zinc-blende indium monophosphide (space group F-43m), Mn_In defect, charge -1, spin 5/2, about Td symmetry, nucleus: In with 4 P at 2.55 to 2.56 Å, 8.35 Å from the atom with the most spin, mean of 12 alike by DD-PBE0 on HSE06 geometries (remark: the isotropic part lacks core polarization) → ¹¹⁵In isotropic hyperfine constant 2.33 MHz, b(¹¹⁵In) (A∥ = a + 2b) 0.10 MHz
vacancy-compensated Hf-doped Al0.75Sc0.25N in the layered hexagonal phase, kept flat, with 6.25% Hf and 2.08% vacancies per cation site, in-plane cell vectors of the wurtzite phase's (0001) plane scaled by -1% biaxial strain, one special quasi-random Al32Sc12Hf3N48 cell by HSE06 on r²SCAN+rVV10 geometries (remark: not checked against measurements) → energy difference from the wurtzite film, E − E_film(wurtzite) 253.4 meV per formula unit
cation-deficient wurtzite Zn0.67Mg0.33O with 4.17% of cation sites vacant to compensate In on 8.33% of cation sites, cell relaxed to zero stress, single Zn26Mg16In4O48 SQS, all units switched together via the layered hexagonal phase by DFT (PBEsol) (remark: not checked against measurements) → ΔE_sw (switching barrier) 11.3 meV per formula unit, energy of the polarization-reversed state with respect to the starting state, for a fixed dopant arrangement 0.9 meV per formula unit, P_s along c (ΔP/2) 63.1 μC cm⁻²
amorphous In-Ga-Zn oxide (In:Ga:Zn = 1:1:2), O atom (neighbours Ga at 1.94 Å (which has 4 O), Zn at 2.00 Å (4 O), Zn at 2.02 Å (3 O), Zn at 2.04 Å (4 O); 2.5 Å from the defect) at an O vacancy (charge 0; the missing O was bonded to 2 In and 2 Zn; nearest metals Zn at 1.6 Å, In at 1.9 Å, In at 2.4 Å, Zn at 2.6 Å and Ga at 3.3 Å), 1 eV broadening, energy scale calibrated to ZnO's measured peak by r²SCAN with a full core hole (remark: not checked against measurements; a learned potential made the glass) → O K-edge absorption cross section at the 1st of 2 peaks 1.40 Mb, O K-edge XANES peak height (absolute cross section, 2nd of 2 peaks) 0.45 Mb
sphalerite (zinc monosulfide), nearest-neighbor Cl_S–V_Zn pair, charge -1, atom: S with 3 Zn at 2.26 to 2.27 Å, 2.2 Å from the defect by PBEsol ΔSCF on r²SCAN geometries (remark: such values missed their lab check, which had only other elements) → S 2p core-level shift relative to the perfect crystal -1.16 eV
H-terminated Si(110) (apart from the reaction site), band of the wag of GeH2 bonded to Ge and Si (mixed with the bend of SiH bonded to three Si; one mode per cell) at the reacting site after the step Ge2H6(g) → Ge2H5* + H* (at two bonded surface atoms (bare Si and bare Si)), cell area 1.3 nm² by rev-vdW-DF2 (remark: not checked against measurements; the product may have lower forms) → infrared intensity I_⊥ (per cell, field perpendicular to the surface plane) 49 km/mol
pristine (0001) facet of α-phase Al2O3, Cl atom (in BCl2; bonded to B, and to Al of the surface) of the adsorbed product of the step BCl3 → BCl2* + Cl*, adsorbed at an areal density of 0.73/nm² by r²SCAN ΔSCF on r²SCAN+rVV10 geometries (remark: its lab check passed, but had no case like this; the product may have lower forms) → Cl 2p3/2 core-level binding energy (CLBE, from the surface's pre-adsorption vacuum level, aligned to one measured peak) 207.00 eV
model 4 of a normal C-C bond with 2 extra H atoms near the SiO2/polar 4H-SiC interface, 1.1 Å into the 4H-SiC from its (0001) silicon-face interface with SiO2 (interface 1) by hybrid DFT (HSE06) (remark: one site in one model; the passivant doesn't stay bonded at the defect; its depth differs with its charge; not checked against measurements) → binding energy (positive if bound) relative to 2 separate atoms of interstitial H 7.2 Å into the 4H-SiC (Fermi level at the VBM of 4H-SiC) 2.44 eV
reactant complex of the gas-phase abstraction Al(CH3CH(CH3)O)(CH3)2 + NH2 → Al(CH3CH(CH3)O)(CH2)(CH3) + NH3, doublet spin state by ωB97X-D3(BJ) → S − S(separated reactants) at 298 K and 1 bar -140.2 J/(mol K), internuclear distance R(Al–N) of the additional bond between the two reactant fragments 1.79 Å, Al-N MBO (additional reactant–reactant bond) 1.16, Hirshfeld charge of the first reactant fragment 0.21 e, net spin population (α − β) on the first reactant moiety 0.95
Zn diffusing along the (20-21)[1-210] STGB of hcp Ru by DFT (PBEsol) (remark: the same calculation in r2SCAN missed its lab check) → substitutional zinc energy relative to the most stable zinc state there 0.00 eV, energy of the Zn_Ru–V_Ru pair relative to the most stable Zn state there 1.89 eV
a-InZnO (In:Zn = 5:1), O atom (bonded to 4 In; 3.12 Å from the defect) at an O vacancy (charge 0; the missing O was bonded to 3 In and 1 Zn; nearest metals In at 2.0 Å, In at 2.2 Å, In at 2.5 Å, Zn at 3.3 Å and In at 3.5 Å) by DFT (r2SCAN) (remark: such values missed their lab check; a learned potential made the glass; it may ionize in a larger cell) → ¹⁷O quadrupolar coupling constant C_Q -1.28 MHz, electric field gradient asymmetry parameter 0.53
interstitial Ag atom in organosilicate glass (SiCOH) with one methyl per three Si atoms, charge: +1, configurational average over supercells by r²SCAN+rVV10 on r²SCAN geometries (remark: not checked against measurements; the glass is a bond-switching model) → diffusion barrier for 10 Å of travel starting at the global-minimum site 0.56 eV
O vacancy near the interface of amorphous Al2O3 on the (001) surface of bixbyite In2O3, site in the amorphous Al2O3 film, 4.0 Å off interface 1, CN = 3 (Al) by TASK (remark: one site in one model; one charge is only metastable; includes a wider rearrangement of the stack; not converged with the cell's size; a lower structure may be missing; the same calculation in HSE06 missed its lab check) → +2/+1 transition level above the VBM of bixbyite In2O3 3.56 eV, +2/0 transition level above the VBM of bixbyite In2O3 3.11 eV
β-ZrF4(100) bearing one additional ZrF4 unit, reaction Zr(N2H4)2* + 4 F* → ZrF4(N2H4)2(g) at the added Zr atom (originally bonded to 6 F), 1.54 nm² surface cell by r²SCAN+rVV10 (remark: not checked against measurements; a state may be metastable) → E_des of the etch product 3.55 eV
Ge4Se3S (space group P-1), N_Se defect, ordered alloy phase, 2i site with 3 Ge in the first coordination shell, ⟨d⟩ = 2.56 Å, atoms exchanged with pure-element reservoirs by r²SCAN+rVV10 with HSE06 band edges (remark: not checked against measurements) → defect formation energy at mid-gap 1.32 eV, equilibrium charge state for a mid-gap Fermi level -1 e
P42/nmc Hf0.5Zr0.5O2 containing 6.25 cation% La, 6.25 cation% Y and compensating vacancies on 3.12% of O sites, fully relaxed Hf14Zr14La2Y2O62 supercell, one special quasi-random structure by DFT (PBEsol) (remark: not checked against measurements) → average ion-clamped dielectric constant ε_∞ 5.26
individual Zr adatom at the Hf(0001) B-step with triangular microfacets by transition-state theory on r²SCAN+rVV10 with PBEsol's prefactor (remark: this method missed its lab check on barriers; the slab's magnetism may be an artefact) → edge-diffusion jump rate per path along the base of the step at 25 °C 4.5e+10 s⁻¹
CuPd (space group Pm-3m), (110)[1-11] shear loading, all other σ_ij = 0 by DFT (r2SCAN) (remark: past the first instability in r2SCAN) → bond length d of the most stretched Cu–Cu pair at a shear strain of 7% 3.120 Å, bond length d of the most stretched Cu–Cu pair at a shear strain of 7.9% 3.141 Å, bond length d of the most stretched Cu–Cu pair at a shear strain of 8.8% 3.162 Å, bond length d of the most stretched Cu–Cu pair at a shear strain of 10.5% 3.205 Å, bond length d of the most stretched Cu–Cu pair at a shear strain of 11.4% 3.227 Å, bond length d of the most stretched Cu–Cu pair at a shear strain of 11.8% 3.238 Å
hydroxylated (001)-oriented monoclinic HfO2 surface with 7.6 × 10¹⁴ bridging OH/cm², band of the O-H stretch of OH bonded to three Hf (one mode per cell) at the reacting site before the step O-H* + O-HfCl3* → (O)2HfCl2* + HCl (earlier: HfCl4 binds at O-H and loses Cl as HCl; one surface proton had also moved), cell area 1.1 nm² by rev-vdW-DF2 (remark: such values missed their lab check in r2SCAN+rVV10) → harm. freq. 3585 cm^-1
α-quartz SiO2(10-10) at 7.6 vicinal silanol groups/nm², etch step (*O)3SiF + Cl2(g) → (*O)2SiClF + *OCl (Cl2 breaking the Si-O back bond), 1.31 nm² surface cell by HSE06-D3(BJ)//r²SCAN+rVV10 with a ωB97M-V cluster correction (remark: not checked against measurements; the reference surface relaxed to a lower form) → initial-state adsorption energy E_ad (negative for binding) -0.32 eV, reaction energy ΔE_r (product relative to isolated reactants) 2.48 eV
an O vacancy with added F near the interface of amorphous ZrO2 on amorphous Al2O3, 5.2 Å into the amorphous Al2O3 from interface 1 by TASK (remark: one site in one model; one charge is only metastable; the glass itself may hold the carrier; a nearby site is lower; a lower state of another sort isn't counted; the same calculation in HSE06 missed its lab check) → ε(+2/+1) − E_VBM, a-ZrO2 -0.85 eV
BN (space group F-43m), S on N's site next to interstitial H, charge +1, spin 1/2, about Cs symmetry, nucleus: B with 1 H at 1.34 Å, 2 N at 1.46 Å and 1 S at 1.72 Å, with the most spin by r²SCAN on HSE06 geometries (remark: this charge is never the stable one) → ¹¹B nuclear quadrupole coupling eQV_zz/h 1.15 MHz, ∫(ρ↑ − ρ↓) dV over the atom's Voronoi cell 0.392 electrons
aqueous cleavage of the Al-O bond of Al(OH)2(H2O)-OSi(OH)3 (a cluster model of a silicate of Al) by oxalic acid, 3 additional explicit water molecules, 1 M etchant, pathway in which the metal first binds the incoming group by ωB97M-V/SMD//B3LYP-D4 (remark: this method missed its lab check; includes the metal's uptake of water; the metal may hold too few waters; forms with a further bridge, which can be much lower, were left out) → ΔE_elec of the product complex vs. separated reactants -148.7 kJ mol⁻¹
dissociation of adsorbed SiF3I into SiF2I* and F* on Si-terminated Mo5Si3(110) by harmonic transition-state theory on RPBE//rev-vdW-DF2 (remark: the saddle is mainly another motion than the bond's breaking) → common logarithm of the rate constant of the back reaction in s⁻¹ per site, at 300 °C and unit coverages -1.4, log10 of the reaction probability per incident gas molecule at 300 °C -17.9
4H-SiC (space group P63mc), Si on C's site next to Ti on Si's site, 4H polytype, charge +3, spin 1/2, on the quasi-cubic site of C and the quasi-cubic site of Si, about Cs symmetry, nucleus: Si with 3 C at 1.78 to 1.88 Å and 1 Ti at 2.25 Å, 2.25 Å from the atom with the most spin by r²SCAN on HSE06 geometries (remark: the ground state is unsure) → ∫(ρ↑ − ρ↓) dV over the atom's Voronoi cell -0.021 electrons
single tungsten atom adsorbed on the Si-terminated (001) facet of C11b-structured WSi2, bulk-terminated, minimum-surface-energy termination by DFT (PBEsol) (remark: the same calculation in r2SCAN missed its lab check on pure metals' adatoms; its lowest form is W on Si's site plus Si adatom; a lower path may exist; this ideal face wouldn't be stable in equilibrium) → migration barrier 1.45 eV, migration barrier counted from the lowest metastable state on its path 1.12 eV, saddle-point energy relative to the unreconstructed defect 0.18 eV
aqueous half-reaction [TiF5(OH)]²⁻ + H⁺ + e⁻ ⇌ [TiF5(H2O)]²⁻ by r²SCAN-D4/SMD//B3LYP-D4 with no outer waters (remark: the same calculation in ωB97M-V/SMD missed its lab check; the method's mean absolute error on like measurements is 0.26 V) → standard reduction potential vs. SHE -1.24 V
w-aluminium nitride, nearest-neighbor Zr_Al–H_i pair, charge -1, spin 1/2, about Cs symmetry, nucleus: N with 3 Al at 1.81 to 1.90 Å and 1 Zr at 2.09 Å, 2.09 Å from the atom with the most spin, mean of 2 alike by r²SCAN on HSE06 geometries → ¹⁴N quadrupole coupling constant e²qQ/h -0.82 MHz, ∫(ρ↑ − ρ↓) dV over the atom's Voronoi cell 0.046 electrons
β-Si3N4 (space group P63/m), Hf on Si's site next to P on Si's site, charge 0, spin 1/2, about C1 symmetry, nucleus: Si with 4 N at 1.72 to 1.78 Å, 2.88 Å from the atom with the most spin by hybrid DFT (HSE06) (remark: this charge is never the stable one; the isotropic part lacks core polarization) → isotropic hyperfine interaction with the ²⁹Si nucleus -9.12 MHz, b(²⁹Si) (A∥ = a + 2b) -10.3 MHz
H/Al3Ti(110) (adatom, Al-terminated surface, preadsorbed C at 11.4 nm⁻²), surface cell area 1.4 nm² by rev-vdW-DF2 (remark: this method missed its lab check on clean surfaces; the surface itself rearranges; may include a further rebuilding of the surface) → formation energy w.r.t. H2 gas -0.65 eV, shift in adsorption energy vs. the clean surface (positive if weaker) -0.50 eV
reactant complex of the gas-phase abstraction Ir(acac)(CO)2 + F → Ir(CH3C(O)CHC(CH2)O)(CO)2 + HF, doublet; acac: acetylacetonate by ωB97X-D3(BJ) → d(C–H) for the bond broken by the reaction 1.10 Å, Mayer bond order of the C–H bond broken in the reaction 0.95, F–H distance (bond formed in the reaction) 4.24 Å, bond order (Mayer) of the F–H bond formed on going from reactants to products 0.00
a-InGaO (In:Ga = 1:1), O atom (bonded to 2 In and 1 Ga; 2.61 Å from the defect) at an O vacancy with one H 2.4 Å away (charge -1; as H on metal; the missing O was bonded to 1 In and 2 Ga; the metals nearest to the vacant site are Ga at 1.3 Å, In at 1.9 Å, Ga at 2.2 Å, Ga at 3.6 Å and In at 3.6 Å) by DFT (r2SCAN) (remark: such values missed their lab check; a learned potential made the glass; metals trap two of the electrons, and in HSE06 such forms are almost never as stable as charge +1) → ¹⁷O quadrupolar coupling constant C_Q 3.63 MHz, electric field gradient asymmetry parameter 0.34